DFT results

Crystal; Theory; Remark; Electron barrier [eV]; Hole barrier [eV]
Cd(10-10)/1L SnS2; r2SCAN+rVV10 with HSE06 band edges; this method failed a lab check: a barrier's change between two contacts, against spectra; 0.142; 2.32
P63/mmc Nb2AlC(0001) on Ibam SiSe2(110), fit 4; r2SCAN+rVV10 with HSE06 band edges; this method failed a lab check: a barrier's change between two metals on one substrate; 1.16; 1.50